| Formula | Space group | System | Theory | Remark | Result |
|---|---|---|---|---|---|
| CH2CCCHCHCHCO(ads) → CH2CCCHCHCH(ads) + CO(ads) on Rh(211) | - | - | harmonic transition-state theory on rev-vdW-DF2 | this method missed its lab check on barriers | log10 of the forward rate constant in s⁻¹ at 200 °C 8.4; log10 of the forward rate constant in s⁻¹ at 300 °C 9.3; log10 of the forward rate constant in s⁻¹ at 400 °C 10.0; common logarithm of the rate constant of the back reaction in s⁻¹ per site, at 300 °C and unit coverages 1.3 |
| 4H-SiC:Al (P63mc, [Al] = 1.0×10²¹ cm⁻³, 2.08% of Si sites) | - | ordered neutral h-site dopants, 4 C neighbors, undoped-host lattice (r2SCAN), site sym. 3m, w/o SOC | HSE06 on r2SCAN geometries | not checked against measurements; another form is close in energy, and other methods may prefer it | E_F depth below E_V (undoped host in the RBA, same hole density p) 0.169 eV; electronic density of states at E_F from the undoped band structure, held rigid with the same number of valence band holes 9e+21 per eV per cm³ |
| reaction [In(HO2)2(H2O)4]⁺ + HO2⁻ ⇌ [In(HO2)3(H2O)3] + H2O in water | - | ligand, in any protonation state: peroxide | r2SCAN-D4/SMD//B3LYP-D4 with 12 explicit outer waters | the same calculation in ωB97M-V/SMD missed its lab check; the method's mean absolute error on like measurements is 1.9 log units; a structure keeps a stray imaginary mode | lg K for complex formation at 25 °C 3.0 |
| wurtzite AlN(0001) film sandwiched between two Al(111) electrodes under short-circuit boundary conditions | - | 8 cation planes thick, fcc Al strained to fit the film, abrupt single-domain model, polarized from bottom to top, with one N moved from the film's outermost layer into the electrode at the top interface, one per 58 Å², neutral cell, planes counted from the interface that the polarization points away from | r2SCAN+rVV10 | not checked against measurements; an electrode reconstructed | average atoms-in-molecules (AIM) charge per cation in cation layer 7 2.31 e; average atoms-in-molecules (AIM) charge per cation in cation layer 8 1.83 e |
| cyclo[CH(SiH2)CHCHCHCH] adsorbed on Si-terminated C49-TiSi2(021) (axes a < c < b) | - | - | RPBE//rev-vdW-DF2 | the same calculation in rev-vdW-DF2 missed its lab check | ΔE_f (vs. SiH4(g), CH4(g), H2(g)) 6.76 eV |
| COOH adsorbed on the Mo (111) facet | - | - | rev-vdW-DF2 | - | total net Bader charge summed over the adsorbate atoms -0.83 e; Δφ on adsorption at 1.2 nm² per adsorbate -0.17 eV; highest harmonic wavenumber of the adsorbate 3475 1/cm |
| TiSi | #62 | Co incorporated on the Ti sublattice (CoTi) | RPBE | it's magnetic in only some functionals | m_loc(Co defect), sign relative to the total moment of the cell 0.00 μ_B |
| WOCl4 adsorbed on Si(100)-(2×1), with one H on each dimer atom | - | coverage 0.85 per nm², intact | rev-vdW-DF2//r2SCAN+rVV10 | not checked against measurements; the gap nearly closes, so it's sensitive to the cell and method | E_ads (negative for stable adsorption) -0.65 eV |
| SrTiO3 in the perovskite structure with 1 Nb and 1 N substituting for Ti and O, respectively, per 4 f.u. | - | most favorable arrangement found, cell and ions relaxed, space group P4, referred to pseudo-cubic axes a ≤ b ≤ c | PBEsol on r2SCAN+rVV10 geometries | this method missed its lab check | optical dielectric constant ε_opt (E ∥ a) 6.21; high-frequency relative permittivity ε_∞ in the b direction 6.21; c-axis electronic dielectric constant 6.30 |
| W(110) clean surface | - | reaction RuCp2 → Ru(C5H5)* + C5H5* (dissociative adsorption), cell cross-section 1.13 nm² parallel to the surface | RPBE//r2SCAN+rVV10 | not checked against measurements | precursor-state adsorption energy before reaction (negative = bound) 0.59 eV; E_rxn (product vs. separated reactants) -2.42 eV |
| quartz (SiO2) | #154 | H–C defect pair (H_{i}–C_{O}), total magnetization (μB): 0 for q = +1, 1 for q = 0 | HSE06 | such values missed their lab check | full width at half maximum of the emission band at 0 K for electron capture at charge +1 0.66 eV |
| ferroelectric orthorhombic HfO2 | - | O self-interstitial (O_{i}), most favourable atomic arrangement for each defect charge | HSE06 | not checked against measurements | E(0/-2) - E_VBM 2.37 eV; pressure derivative of the (0/-2) level position above the valence-band maximum 3 meV/GPa; pressure coefficient of the depth of the (0/-2) charge transition level below the conduction band edge 5 meV/GPa |
| gas-phase reaction GaCl2(OH) → GaCl(OH) + Cl | - | - | CCSD(T)//PBE0-D3(BJ) | not checked against measurements | bond dissociation enthalpy at 298 K 410.2 kJ/mol |
| amorphous Al2O3 bearing 7.2 OH groups per square nanometer | - | C atom (in CH3; bonded to 3 H, and to Al of the surface) of reacted AlMe3 (split into C2H6Al (on O) and CH3 (on Al)), at a coverage of 0.90/nm² | r2SCAN+rVV10 | one small patch, and a learned potential made the glass; the surface is metastable, as it has a lower form; other products may be lower | length of the shortest carbon–hydrogen bond 1.09 angstrom; longest C–H bond 1.10 angstrom; C(adsorbate)-Al(surface) bond distance 1.97 angstrom; height along the surface normal, measured from the adsorbate-free slab's topmost heavy atom 0.2 angstrom |
| amorphous InGa3Zn2O8 capped with amorphous HfO2 | - | In atom (bonded to 3 O at 2.04 to 2.13 Å and 1 N at 2.31 Å; bonded to the added N; 5.9 Å into the amorphous InGa3Zn2O8 from the interface) at an O vacancy with added N (charge +1; 6.7 Å into the amorphous InGa3Zn2O8 from the interface) in a stack | PBEsol ΔSCF on HSE06 geometries | atoms' shifts narrowly missed their lab check; one small model of the interface; includes a wider rearrangement of the stack | In 3d binding energy shift with respect to the same atom without the defect 0.05 eV; contribution of initial-state effects to the indium 3d XPS shift compared with the same atom without the defect 0.15 eV; final-state contribution to the In 3d core-level shift relative to the same atom without the defect -0.10 eV |
| gas-phase dissociation CoEt(CO)3 → Co(CO)3 + C2H5 | - | - | ωB97M-V//ωB97X-D3(BJ) | not checked against measurements; the double hybrid and the other functionals disagree | bond dissociation energy D_0 1.67 eV |
| InP | #216 | (110) antiphase boundary, laterally shifted from the ideal geometry, n = 2×10²⁰ cm⁻³ | r2SCAN | not checked against measurements | planar fault energy 466 mJ/m² |
| polar orthorhombic (Pca21) ZrO2 with Ca on 3.12% of the cation sites and compensating vacancies on 1.56% of the O sites | - | clamped to the polar phase's (001) plane at +2% biaxial strain, in its own lowest orientation, one quasi-random Zr31CaO63 cell | HSE06 on r2SCAN+rVV10 geometries | not checked against measurements | E_HOMO − E_HOMO(polar Pca2_1 film), anion-aligned -0.02 eV; conduction band minimum relative to that of the polar Pca21 film (aligned at the anions) 0.05 eV |
| underdense amorphous InGaZnO4 of density 5.53 g/cm³ | - | In atom (bonded to 5 O at 2.04 to 2.21 Å), defect-free, melt-quenched sample 7 | r2SCAN with semicore states | such values missed their lab check, which had only other elements; a learned potential made the glass | ¹¹⁵In quadrupolar coupling constant C_Q 290 MHz |
| Si(OSiH3)2F-OSiH3 + NH4⁺/F⁻ (aqueous Si–O cleavage, SiO2 cluster model) | - | microsolvated by 3 additional H2O, c(preassociated etchant) = 1 mol/L, associative path | B3LYP-D4/C-PCM | this method missed its lab check | Gibbs free energy increase at 25 °C between the two points that define the ωB97M-V barrier 94.6 kJ/mol |
| GaN | - | vacancy–Ge defect pair (VGa–GeGa), charge 0, spin 1, about C1 symmetry, nucleus: Ga with 4 N at 1.92 to 1.95 Å, 1.93 Å from the atom with the most spin | HSE06 | - | e²qQ/h for ⁶⁹Ga -12.1 MHz; EFG asymmetry parameter η 0.80; Voronoi spin population of the atom -0.003 electrons; atomic s spin population ρ_s (PAW sphere) -0.005 electrons; p-orbital spin population in the atom's PAW sphere -0.011 electrons; N_d↑ − N_d↓ in the atom's PAW sphere 0.010 electrons |
| Hf5Si3 | #193 | r2SCAN-relaxed structure | LAK | - | ρλ along the a axis at constant λ 29.7 ×10⁻¹⁶ Ω m²; product of bulk resistivity and electron mean free path for current along c, with constant mean free path 16.4 ×10⁻¹⁶ Ω m²; resistivity times electron mean free path (same λ for all states, from the directional mean of the conductivity) 23.4 ×10⁻¹⁶ Ω m² |
| isolated neutral Kr–Sn atom pair | - | pair energy minus the sum of the isolated-atom energies, lowest state found | scalar-relativistic PBE0 | not checked against measurements | interatomic potential at 0.7 Å 908.1 eV; interatomic potential at 0.8 Å 554.7 eV; interatomic potential at 0.9 Å 342.5 eV; interatomic potential at 1 Å 218.6 eV; interatomic potential at 1.1 Å 144.4 eV; interatomic potential at 1.2 Å 98.02 eV |
| pseudomorphic Os on monolayer MoS2 | - | - | PBEsol | the same calculation in r2SCAN+rVV10 missed its lab check on wetting | incremental formation energy per atom of layer 1 vs. unstrained bulk metal (negative values indicate wetting) 3.68 eV; energy change per atom on transferring metal from its unstrained bulk to monolayer 2 0.65 eV; energy change per atom on transferring metal from its unstrained bulk to monolayer 3 0.83 eV; Δγ = (E_ML/sub − E_sub − N E_bulk)/A 6.90 J/m²; adsorption energy per atom of the first monolayer, free-atom reference (positive = exothermic) 5.78 eV |